Simulation summary

At the r2SCAN+rVV10 level, Y2BiTe (R-3m) shows a volume per atom of 30.1 Å^3/atom. According to r2SCAN+rVV10, GeLa5S4 (I4/m, No. 87) has a Re εr at 633 nm wavelength of 1.3 and an Im(ε) at 633 nm of 5.8.